DFT results

LaCoSeO6 in P312, #149 by r²SCAN+U (remark: signs depend on the cell's orientation) => piezoelectric strain coefficient d14 -4.9 pC/N, piezoelectric strain coefficient d22 -2.6 pC/N
Mn2VO9 in P2_1, #4 by r²SCAN+U+rVV10 and HSE06 (remark: signs depend on the cell's orientation) => piezoelectric strain coefficient d14 0.2 pC/N, piezoelectric strain coefficient d16 23.8 pC/N, piezoelectric strain coefficient d21 -1.3 pC/N, piezoelectric strain coefficient d22 9.0 pC/N, piezoelectric strain coefficient d23 1.6 pC/N, piezoelectric strain coefficient d25 0.1 pC/N
Ba8Bi4O17 in P1, #1 by DFT (r2SCAN) (remark: signs depend on the cell's orientation) => piezoelectric strain coefficient d31 -0.1 pC/N, piezoelectric strain coefficient d32 -2.8 pC/N, piezoelectric strain coefficient d33 5.7 pC/N, piezoelectric strain coefficient d34 -1.1 pC/N, piezoelectric strain coefficient d35 -1.1 pC/N, piezoelectric strain coefficient d36 -3.8 pC/N
Pb4TiO6 in Cc, #9 by DFT (r2SCAN) (remark: signs depend on the cell's orientation) => piezoelectric strain coefficient d11 4.0 pC/N, piezoelectric strain coefficient d12 -7.4 pC/N, piezoelectric strain coefficient d13 0.0 pC/N, piezoelectric strain coefficient d15 -7.2 pC/N, piezoelectric strain coefficient d24 12.6 pC/N, piezoelectric strain coefficient d26 18.6 pC/N
Ag2NiGeS4 in P1 by r²SCAN and PBEsol+U (remark: signs depend on the cell's orientation) => piezoelectric strain coefficient d31 1.2 pC/N, piezoelectric strain coefficient d32 1.3 pC/N, piezoelectric strain coefficient d33 -2.8 pC/N, piezoelectric strain coefficient d34 0.9 pC/N, piezoelectric strain coefficient d35 -0.3 pC/N, piezoelectric strain coefficient d36 1.4 pC/N
Li2VO(SO4)2 in I4cm, #108 by r²SCAN+U and HSE06 (remark: signs depend on the cell's orientation) => piezoelectric strain coefficient d15 17.2 pC/N, piezoelectric strain coefficient d31 -0.6 pC/N, piezoelectric strain coefficient d33 2.2 pC/N
ZnSe in P63mc by DFT (r2SCAN) (remark: signs depend on the cell's orientation) => piezoelectric strain coefficient d15 -0.5 pC/N, piezoelectric strain coefficient d31 -0.2 pC/N, piezoelectric strain coefficient d33 0.2 pC/N
GaAlSe3 in Cc, #9 by r²SCAN+rVV10 and r²SCAN (remark: signs depend on the cell's orientation) => piezoelectric strain coefficient d11 2.5 pC/N, piezoelectric strain coefficient d12 -2.5 pC/N, piezoelectric strain coefficient d13 -0.2 pC/N, piezoelectric strain coefficient d15 1.3 pC/N, piezoelectric strain coefficient d24 -3.6 pC/N, piezoelectric strain coefficient d26 -3.6 pC/N